Simulation summary

bare Pt(111), MoO2Br2 adsorbed, 1.07 nm² cell
functional: transition-state theory on rev-vdW-DF2//r2SCAN+rVV10
remark: this method missed its lab check on desorption; its electronic state is in doubt; the adsorbed molecule has a nearly broken bond
Arrhenius parameter E_a of molecular desorption at 250 °C: 1.48 eV
150 °C rate constant for desorption as the intact molecule, as log10(k/s⁻¹): 0.0
250 °C rate constant for desorption as the intact molecule, as log10(k/s⁻¹): 3.4
350 °C rate constant for desorption as the intact molecule, as log10(k/s⁻¹): 5.7
450 °C rate constant for desorption as the intact molecule, as log10(k/s⁻¹): 7.3

hydroxylated m-ZrO₂(1̄11) with 4.5 × 10¹⁴ bridging OH/cm², tricarbonyl(trimethylenemethane)ruthenium adsorbed on a full inhibitor layer of aniline (bound by aniline + OH* → C6H6N* + H2O; 2.3 per nm²), 1.33 nm² cell
functional: transition-state theory on rev-vdW-DF2//r2SCAN+rVV10
remark: not checked against measurements; with estimated vibrations
Arrhenius parameter E_a of molecular desorption at 250 °C: 0.68 eV
150 °C rate constant for desorption as the intact molecule, as log10(k/s⁻¹): 9.3
250 °C rate constant for desorption as the intact molecule, as log10(k/s⁻¹): 10.8
350 °C rate constant for desorption as the intact molecule, as log10(k/s⁻¹): 11.9

clean Ru(0001), (diisopropylamino)silane adsorbed on a full inhibitor layer of aniline (bound by aniline → C6H6N* + ½ H2; 1.9 per nm²), less one molecule per cell,, 1.57 nm² cell
functional: transition-state theory on optB88-vdW//r2SCAN+rVV10
remark: not checked against measurements; with estimated vibrations
Arrhenius parameter E_a of molecular desorption at 250 °C: 3.14 eV
150 °C rate constant for desorption as the intact molecule, as log10(k/s⁻¹): -19.4
250 °C rate constant for desorption as the intact molecule, as log10(k/s⁻¹): -12.2
350 °C rate constant for desorption as the intact molecule, as log10(k/s⁻¹): -7.4

bare C54-TiSi2(001), MoCl5 adsorbed on a full inhibitor layer of pyridine (bound by pyridine → C5H4N* + H*; 3.8 per nm²), less one molecule per cell,, 1.57 nm² cell
functional: transition-state theory on r2SCAN+rVV10
remark: not checked against measurements; the slab has a lower form; with estimated vibrations
Arrhenius parameter E_a of molecular desorption at 400 °C: 3.99 eV
log10 of the prefactor of molecular desorption in s⁻¹ at 400 °C: 19.4
250 °C rate constant for desorption as the intact molecule, as log10(k/s⁻¹): -19.1
400 °C rate constant for desorption as the intact molecule, as log10(k/s⁻¹): -10.5
550 °C rate constant for desorption as the intact molecule, as log10(k/s⁻¹): -5.1

Cu₂O(100) with 5.6 bridging OH/nm² (model of native copper oxide), Hf(NO3)4 adsorbed, 1.43 nm² cell
functional: transition-state theory on r2SCAN+rVV10
remark: not checked against measurements
Arrhenius parameter E_a of molecular desorption at 250 °C: 1.78 eV
log10 of the prefactor of molecular desorption in s⁻¹ at 250 °C: 19.6
150 °C rate constant for desorption as the intact molecule, as log10(k/s⁻¹): -1.6
250 °C rate constant for desorption as the intact molecule, as log10(k/s⁻¹): 2.5
350 °C rate constant for desorption as the intact molecule, as log10(k/s⁻¹): 5.2
450 °C rate constant for desorption as the intact molecule, as log10(k/s⁻¹): 7.2

amorphous SiO2 with 4.1 OH per nm², benzaldehyde adsorbed, 1.45 nm² cell
functional: transition-state theory on ωB97M-V//r2SCAN+rVV10
remark: not checked against measurements; one patch of a glass that a learned potential made; the slab has a lower form
Arrhenius parameter E_a of molecular desorption at 250 °C: 1.20 eV
150 °C rate constant for desorption as the intact molecule, as log10(k/s⁻¹): 4.1
250 °C rate constant for desorption as the intact molecule, as log10(k/s⁻¹): 6.9
350 °C rate constant for desorption as the intact molecule, as log10(k/s⁻¹): 8.8
450 °C rate constant for desorption as the intact molecule, as log10(k/s⁻¹): 10.1

clean W(110), 1,2-ethanedithiol adsorbed, 1.13 nm² cell
functional: transition-state theory on r2SCAN+rVV10
Arrhenius parameter E_a of molecular desorption at 250 °C: 3.07 eV
log10 of the prefactor of molecular desorption in s⁻¹ at 250 °C: 19.5
150 °C rate constant for desorption as the intact molecule, as log10(k/s⁻¹): -17.1
250 °C rate constant for desorption as the intact molecule, as log10(k/s⁻¹): -10.1
350 °C rate constant for desorption as the intact molecule, as log10(k/s⁻¹): -5.4
450 °C rate constant for desorption as the intact molecule, as log10(k/s⁻¹): -2.0

non-crystalline Ta₂O₅ with 4.7 surface OH groups per square nanometer, MoO2Cl2 adsorbed on a full inhibitor layer of acetic acid (bound by AcOH + OH* → C2H3O2* + H2O; 3.9 per nm²), 1.27 nm² cell
functional: transition-state theory on r2SCAN+rVV10
remark: not checked against measurements; one patch of a glass that a learned potential made; the slab has a lower form; with estimated vibrations
Arrhenius parameter E_a of molecular desorption at 400 °C: 1.35 eV
log10 of the prefactor of molecular desorption in s⁻¹ at 400 °C: 18.8
250 °C rate constant for desorption as the intact molecule, as log10(k/s⁻¹): 5.8
400 °C rate constant for desorption as the intact molecule, as log10(k/s⁻¹): 8.7
550 °C rate constant for desorption as the intact molecule, as log10(k/s⁻¹): 10.6